First-principles data

## ordered Hf₀.₅Zr₀.₅O₂ [Pc], Al_Zr–La_Hf pair, polar orthorhombic phase, Hf and Zr in alternate (001) planes, charge -1, spin 1/2, about C1 symmetry, nucleus: Al with 5 O at 1.84 to 1.99 Å, part of the defect, 1.88 Å from the atom with the most spin
DD-PBE0 on HSE06 geometries results
remark: this charge is never the stable one; the isotropic part lacks core polarization
²⁷Al isotropic hyperfine coupling constant: -9.81 MHz
axial part b of the aluminum-27 hyperfine interaction (A∥ = A_iso + 2b): 1.00 MHz

## surface reaction AlH(CH₃)Cl* → AlH(CH₃)* + Cl* over θ-CuAl₂(101) (Al/Cu termination)
optB88-vdW//rev-vdW-DF2 results
remark: the same calculation in rev-vdW-DF2 missed its lab check
intrinsic activation energy of the surface step, from the adsorbed reactant: 0.14 eV
ETS relative to the gas-phase reactant: -1.32 eV

## monoclinic hafnium dioxide, Al_Hf–V_O pair, 3-fold Hf-coordinated O site, mean distance 2.08 Å, total magnetic moment 1 μB for q = +2 and 0 μB for q = +1, metastable configuration for q = +1
hybrid DFT (HSE06) results
remark: from an extrapolated curve; such barriers missed their lab check, and real ones can be far lower
activation barrier for capture of an electron at charge +2, Marcus model: 2.35 eV

## aqueous SiH₂(OH)-Ge(SiH₃)₃ + F⁻ reaction (Si–Ge cleavage, SiGe cluster model), extra explicit waters: 3, etchant: 1 M, mechanism: associative
PBE0-D3(BJ)/SMD//B3LYP-D4 results
remark: this method missed its lab check
G_rel of the reactant complex (RC) at 25 °C, with the infinitely separated reactants set to zero: 17.9 kJ mol⁻¹
G(TS1) − G(separated reactants) for Si–F formation at 25 °C: 39.2 kJ mol⁻¹
G(TS3, H transfer) − G(isolated reactants) at 25 °C: 20.2 kJ mol⁻¹
free energy of the product complex with respect to the isolated reactants at 25 °C: -20.6 kJ mol⁻¹

## gaseous LaCl3(NMe3)⁺, doublet, in loosely held pieces, cation of: trichloro(trimethylamine)lanthanum
ωB97X-D3(BJ) results
d_min(La–Cl): 2.576 Å
La–N interatomic distance: 4.303 Å

## gaseous Si(OH)(OMe)2, name: hydroxodimethoxosilicon
G0W0@ωB97X-D3(BJ)//ωB97X-D3(BJ) results
remark: not checked against measurements
negative of the energy of occupied level 1 relative to vacuum, counted from the highest, degenerate levels grouped: 8.1 eV
negative of the energy of occupied level 2 relative to vacuum, counted from the highest, degenerate levels grouped: 11.1 eV
negative of the energy of occupied level 3 relative to vacuum, counted from the highest, degenerate levels grouped: 11.6 eV
negative of the energy of occupied level 4 relative to vacuum, counted from the highest, degenerate levels grouped: 12.0 eV
negative of the energy of occupied level 5 relative to vacuum, counted from the highest, degenerate levels grouped: 12.2 eV
negative of the energy of occupied level 6 relative to vacuum, counted from the highest, degenerate levels grouped: 12.9 eV

## gaseous SbMe2(iPr), name: isopropyldimethylantimony
binary-encounter-Bethe (BEB) theory on G0W0 levels//ωB97X-D3(BJ) results
remark: not checked against measurements
rate coefficient for ionization by electron impact (Maxwell–Boltzmann distribution, k_BT_e = 2 eV): 8.3e-16 m³/s
rate coefficient for ionization by electron impact (Maxwell–Boltzmann distribution, k_BT_e = 3 eV): 5.7e-15 m³/s
rate coefficient for ionization by electron impact (Maxwell–Boltzmann distribution, k_BT_e = 5 eV): 3.3e-14 m³/s
rate coefficient for ionization by electron impact (Maxwell–Boltzmann distribution, k_BT_e = 10 eV): 1.6e-13 m³/s

## MoN [Pnma], F trapped at a vacancy of Mo
PBEsol on rescaled r2SCAN geometries results
remark: not checked against measurements
log₁₀ cv for 50% F trapping at 100 °C (cv in vacancies per host atom): -34.4
log₁₀ cv for 50% F trapping at 400 °C (cv in vacancies per host atom): -19.3
log₁₀ cv for 50% F trapping at 800 °C (cv in vacancies per host atom): -12.3

## clean MgO(100), C atom (in C2H6Al; bonded to 3 H and Al; one of 2 alike) of the adsorbed product of the step AlMe3 → AlMe2* + Me*, adsorbate coverage of 0.71 per nm²
r2SCAN ΔSCF on r2SCAN+rVV10 geometries results
remark: its lab check passed, but had no case like this; the product may have lower forms
C 1s binding energy (referenced to the vacuum level of the adsorbate-free surface, calibrated to one measured line): 287.61 eV

## monoclinic zirconium oxide, point defect Ga_Zr, charge +2, spin 3/2, about C1 symmetry, nucleus: Zr with 7 O at 2.02 to 2.29 Å, 2.29 Å from the atom with the most spin
hybrid DFT (HSE06) results
remark: a lower, rearranged state exists; the isotropic part is numerically unsure by about 3 MHz; the isotropic part lacks core polarization
A(⁹¹Zr) principal value (smallest in magnitude): 5.52 MHz
intermediate-magnitude principal value of the ⁹¹Zr hyperfine tensor: 6.21 MHz
⁹¹Zr principal hyperfine coupling constant of largest magnitude: 6.66 MHz

## titanium disilicide [Cmcm], free-standing wire, 1.51 nm across and running along [001],, 45 atoms per unit cell, composition Ti₁₅Si₃₀
DFT (r2SCAN) results
remark: this method missed its lab check on elements' work functions; magnetic here, unlike the bulk, perhaps spuriously
Φ: 4.38 eV

## transition state of the gas-phase oxidative addition Ru(cymene) + HF → RuH(cymene)F, triplet path; cymene: p-cymene
ωB97X-D3(BJ) results
magnitude of the imaginary wavenumber: 1050 cm-1
sum of Hirshfeld atomic charges Σq over the fragment from reactant 1: 0.25 e
net unpaired spin population on the atoms from the first reactant: 1.84